Computed values

Task: estimate the r2SCAN+U result for a (01-12) slab of rhombohedral NiTi(BO3)2 (space group R-3, no. 148).
Answer: E_vac − E_VBM 7.8 eV

Q: What does r²SCAN give for the (10-14) surface of calcite-type AlBO3 (space group R-3c)?
A: The E_vac − E_VBM is 7.8 eV.

Task: estimate the r2SCAN+rVV10 result for a (010) slab of monoclinic NbSeBr3 (space group P2/c, no. 13).
Answer: E_vac − E_VBM 5.7 eV

Q: What does r2SCAN+rVV10 give for a (001) slab of triclinic BiRe4S8Br2 (space group P-1, no. 2)?
A: The E_vac − E_VBM is 6.0 eV.

Task: estimate the r2SCAN+rVV10 result for a (100) slab of orthorhombic ordered SbTe0.5S2.5 (space group Cmcm, no. 63).
Answer: E_vac − E_VBM 5.5 eV

Task: estimate the r²SCAN result for the (100) surface of GaAl3P2S3 (space group P21).
Answer: E_vac − E_VBM 6.5 eV

Q: What does r2SCAN+rVV10 give for the (11-20) surface of CsSnH3 (space group R3m)?
A: The E_vac − E_VBM is 4.3 eV.

Task: estimate the r²SCAN result for a (10-11) slab of hexagonal aluminum tantalum nitride (AlTaN2) (space group P6_3/mmc, no. 194).
Answer: E_vac − E_VBM 3.9 eV

Task: estimate the r²SCAN result for a (11-2) slab of monoclinic yttrium zirconium oxide (Y4Zr3O12) (space group C2/m, no. 12).
Answer: E_vac − E_VBM 6.2 eV

Q: What does r²SCAN give for a (110) slab of tetragonal barium zinc nitride (Ba2ZnN2) (space group I4/mmm, no. 139)?
A: The E_vac − E_VBM is 2.7 eV.

Q: What does r2SCAN+U give for the (001) surface of MnRh2O4 (space group Pnma)?
A: The E_vac − E_VBM is 5.0 eV.

Q: What does r²SCAN give for a (0001) slab of trigonal tin antimonide (Sn4Sb) (space group P-3m1, no. 164)?
A: The E_vac − E_VBM is 4.8 eV.

Q: What does r2SCAN+rVV10 give for a (100) slab of cubic silver bismuth selenide (AgBiSe2) (space group Fd-3m, no. 227)?
A: The E_vac − E_VBM is 4.6 eV.

Task: estimate the r²SCAN result for the (0001) surface of KTi2SbO6 (space group P-3).
Answer: E_vac − E_VBM 5.9 eV

Q: What does r²SCAN give for a (011) slab of monoclinic ScSbO4 (space group P2_1/c, no. 14)?
A: The E_vac − E_VBM is 7.8 eV.

Q: What does r2SCAN+U give for the (010) surface of BaNiO2 (space group Cmcm) (no spin)?
A: The E_vac − E_VBM is 2.1 eV.

Task: estimate the r2SCAN+rVV10 result for a (11-20) slab of hexagonal GaAlSi2As2 (space group P6_3mc, no. 186).
Answer: E_vac − E_VBM 5.2 eV

Task: estimate the r²SCAN result for a (100) slab of orthorhombic PtPS (space group Pbcn, no. 60).
Answer: E_vac − E_VBM 6.1 eV

Q: What does r2SCAN+rVV10 give for the (100) surface of Tl2SiTe4 (space group Pnma)?
A: The E_vac − E_VBM is 4.9 eV.

Q: What does r²SCAN give for a (010) slab of wolframite-type MgMoO4 (space group P2/c, no. 13)?
A: The E_vac − E_VBM is 7.2 eV.

Task: estimate the r2SCAN+rVV10 result for the (001) surface of Cs2CdGeTe4 (space group Fddd).
Answer: E_vac − E_VBM 4.4 eV

Task: estimate the r2SCAN+rVV10 result for a (110) slab of orthorhombic ZnIn2GeN4 (space group Pmn2_1, no. 31).
Answer: E_vac − E_VBM 5.4 eV

Task: estimate the r²SCAN result for a (0001) slab of trigonal strontium zinc antimonide (SrZn2Sb2) (space group P-3m1, no. 164).
Answer: E_vac − E_VBM 4.7 eV

Task: estimate the r²SCAN result for the (111) surface of MgCo2O4 (space group P2/m) (no spin).
Answer: E_vac − E_VBM 4.6 eV

Q: What does r²SCAN give for a (001) slab of monoclinic CsTi2SbO6 (space group P2_1/m, no. 11)?
A: The E_vac − E_VBM is 4.4 eV.

Q: What does r²SCAN give for the (110) surface of Mg4Si6O6N6Te (space group P-43m)?
A: The E_vac − E_VBM is 4.8 eV.

Task: estimate the r²SCAN result for a (101) slab of monoclinic titanium tin oxide (Ti3SnO8) (space group P2/m, no. 10).
Answer: E_vac − E_VBM 8.2 eV

Task: estimate the r²SCAN result for a (210) slab of orthorhombic ordered ZnTe0.5S0.5 (space group Pna2_1, no. 33).
Answer: E_vac − E_VBM 5.9 eV

Task: estimate the r2SCAN+rVV10 result for a (0001) slab of rhombohedral Ge2Te3 (space group R-3, no. 148).
Answer: E_vac − E_VBM 5.6 eV

Q: What does r²SCAN give for a (112) slab of tetragonal ordered Mg0.5Zn0.5S (space group P-4m2, no. 115)?
A: The E_vac − E_VBM is 6.5 eV.

Task: estimate the r2SCAN+rVV10 result for a (01-12) slab of trigonal Cs2BiTe2I (space group P-3m1, no. 164).
Answer: E_vac − E_VBM 4.4 eV

Task: estimate the r²SCAN result for the (010) surface of MgAu2O4 (space group C2/c).
Answer: E_vac − E_VBM 7.3 eV